DFT results

We ran PBEsol on ordered Ge0.7Si0.3 (space group Imm2, no. 44) and found that its me* is 0.25 m0.

We ran PBEsol on Y2O3 (yttria) (space group R-3c, no. 167) and found that its me* is 0.48 m0.

When TaVO5 (space group Pmn21) (on the lattice of TaNbO5) is calculated with PBEsol (remark: doubtful), the me* is 6.67 m0.

When cubic BaCl2 (space group Fm-3m) (+1.5% uniaxial strain along [001], other dimensions held) is calculated with WC (remark: doubtful), the me* is 0.41 m0.

When Mg5ZnSe6 (space group R3) is calculated with LDA, the me* is 0.15 m0.

We ran r²SCAN on AlB3N4 (space group P-4m2, no. 115) (-3% biaxial strain in the (110) plane) and found that its me* is 0.38 m0.

We ran BLYP on NaLiGa2Se4 (space group C2221) and found that its me* is 0.27 m0.

When unstrained InGaZnO4 (amorphous) is measured, the electron mass is 0.34 m_e. When InGaZnO4 (space group R3m) (-0.75% biaxial strain in the (0001) plane) is calculated with PBE, the me* is 0.18 m0.